RPBE//rev-vdW-DF2 gives the H-transfer step from adsorbed CH3CHO to the Cu(111) surface, CH3CHO* → CH2CHO* + H* (remark: not checked against measurements) a reaction energy (each species adsorbed separately) of 0.72 eV.

ωB97M(2)//PBE0-D3(BJ) gives the gas-phase reaction GeF4(C2H4) → GeF4 + C2H4 (remark: not checked against measurements; a ligand is only loosely held) a bond dissociation enthalpy at 298 K of 7.8 kJ/mol.

r2SCAN with a full core hole predicts that an O atom (neighbours Ga at 1.86 Å (which has 5 O), Zn at 1.93 Å (4 O), Zn at 1.98 Å (5 O)) in amorphous InGaZnO4 (defect-free, quenched sample 6, 1 eV broadening, energy scale calibrated to ZnO's measured peak) (remark: such values missed their lab check; a learned potential made the glass) has an onset of the O K-edge absorption (where the cross-section reaches 0.25 Mb) of 531.86 eV, a centroid of the O K-edge absorption (over 528 to 548 eV) of 538.58 eV, a peak energy of the O K-edge absorption (1st of 3 peaks) of 534.2 eV, a peak energy of the O K-edge absorption (2nd of 3 peaks) of 540.2 eV and a peak energy of the O K-edge absorption (3rd of 3 peaks) of 545.8 eV.

r2SCAN-D4/SMD//B3LYP-D4 gives the aqueous cleavage of the Ge-F bond of [GeF5-F]²⁻ by acid hydrolysis with H3O⁺ (3 further explicit waters, etchant at 1 mol/L, dissociative path) (remark: this method missed its lab check) a Gibbs energy barrier at 25 °C (largest rise from the reactants or any minimum reached first) of 68.1 kJ/mol and a log10 of the Eyring rate per bond in s⁻¹ (25 °C, 1 mol/L of etchant) of 0.9.